Simulation summary

compound & space group & system & theory & remark & result \\
\hline
tantalum disilicide & P6₂22 & iridium incorporated on the silicon sublattice & PBEsol on r2SCAN geometries & not checked against measurements & solution energy of Ir relative to bulk Ir and bulk Si 1.10 eV \\
platinum dialuminide & Fm-3m & tin incorporated on the aluminum sublattice & r2SCAN & not checked against measurements & solution energy of Sn relative to bulk Sn and bulk Al 0.76 eV \\
NbSi2 & P6222 & Ag on Si's site & optB86b-vdW on r2SCAN geometries & not checked against measurements & solution energy of Ag relative to bulk Ag and bulk Si 2.05 eV \\
OsAl & Pm-3m & gallium incorporated on the aluminum sublattice, rich limits set by the pure elements or spontaneous vacancies, ignoring other compounds & optB86b-vdW on r2SCAN geometries & not checked against measurements & dissolution energy of Ga from bulk Ga (Os-rich) 0.21 eV; dissolution energy of Ga from bulk Ga (Al-rich) 0.95 eV \\
Ti₂CN & I4₁/amd & osmium incorporated on the nitrogen sublattice, an ordered alloy & optB86b-vdW on r2SCAN geometries & not checked against measurements & Os impurity formation energy, referenced to bulk Os and N₂ 9.47 eV \\
amorphous WO3 & - & one N2 molecule, at one cell's lowest site, centred 2.98 Å from the nearest atom of the undisturbed glass, closest contact N to O 2.84 Å & PBE0-D3(BJ) on r2SCAN+rVV10 geometries & not checked against measurements; a learned potential made the glass; its cells are open ones, with large voids & dissolution energy (referenced to the free gas, negative if favorable) -0.31 eV \\
dititanium nitride & P4₂/mnm & potassium incorporated on the titanium sublattice, rich limits set by the pure elements or spontaneous vacancies, ignoring other compounds & PBEsol on r2SCAN geometries & not checked against measurements & dissolution energy of K from bulk K (Ti-rich) 6.84 eV; dissolution energy of K from bulk K (N-rich) 4.63 eV \\
tantalum carbide & Fm-3m & interstitial phosphorus atom, most stable site, P takes a site of C and pushes that atom out, P next to 1 C, host C displaced off the lattice sites, P taken from PH3 with release of H2 & PBEsol on rescaled r2SCAN geometries & not checked against measurements; the small cell strains the interstitial, raising its energy & E_sol (no ZPE) 6.90 eV; energy of dissolution (r2SCAN ZPVE included) 6.75 eV \\